{"compound": "ErB2C2", "space_group": "P4/mbm, #127", "method": "DFT-HSE06", "intrinsic thermopower at 300 K [μV K⁻¹]": -5, "intrinsic thermopower at 600 K [μV K⁻¹]": -9, "intrinsic thermopower at 900 K [μV K⁻¹]": -12}